{"compound": "amorphous LaAlO3", "system": "reaction Al-O + HCl → Al-Cl + H-O of one molecule with one Al-O bond, at one 1.74 Å bond picked for a low transition state, with the attacked Al bonded to 4 O, and the leaving O to 2 Al and 1 La at angles of 114° and 139° to the bond, before the molecule comes", "method": "r2SCAN+rVV10", "remark": "a learned potential made the glass", "Bader charge of the attacked Al [e]": 2.48, "Bader charge of the leaving O [e]": -1.63}
{"compound": "amorphous HfAl2O5", "system": "reaction Al-O + HCl → Al-Cl + H-O of one molecule with one Al-O bond, at one 1.8 Å bond picked as typical, with the attacked Al bonded to 5 O, and the leaving O to 2 Al and 1 Hf at angles of 101° and 103° to the bond, in the product", "method": "r2SCAN+rVV10", "remark": "a learned potential made the glass; other bonds change too; the molecule falls apart with no barrier; the attacked bond doesn't fully break", "Bader charge of the attacked Al [e]": 2.50, "Bader charge of the leaving O [e]": -1.46, "Bader charge of the molecule's Cl [e]": -0.87, "Bader charge of the transferred H [e]": 0.63}
{"compound": "vitreous Al2SiO5", "system": "reaction Al-O + HCl → Al-Cl + H-O of one molecule with one Al-O bond, single 1.92 Å bond chosen for a low TS, attacked Al in AlO_5 coordination, leaving O in OAl_3 coordination with angles of 124° and 127° to the bond, before the molecule comes", "method": "r2SCAN+rVV10", "remark": "a learned potential made the glass", "Bader charge of the attacked Al [e]": 2.51, "Bader charge of the leaving O [e]": -1.66}
{"compound": "vitreous Zr2Al2O7", "system": "reaction Al-O + HCl → Al-Cl + H-O of one molecule with one Al-O bond, at one 1.83 Å bond picked as typical, with the attacked Al bonded to 4 O, and the leaving O to 3 Al and 1 Zr at angles of 92°, 101° and 110° to the bond, before the molecule comes", "method": "r2SCAN+rVV10", "remark": "a learned potential made the glass", "Bader charge of the attacked Al [e]": 2.47, "Bader charge of the leaving O [e]": -1.65}
{"compound": "amorphous Al3O3N", "system": "reaction Al-O + NH3 → Al-NH2 + H-O of one molecule with one Al-O bond, at one 1.77 Å bond picked as typical, with the attacked Al bonded to 3 O and 1 N, and the leaving O to 3 Al at angles of 112° and 114° to the bond, before the molecule comes", "method": "r2SCAN+rVV10", "remark": "a learned potential made the glass", "Bader charge of the attacked Al [e]": 2.46, "Bader charge of the leaving O [e]": -1.67}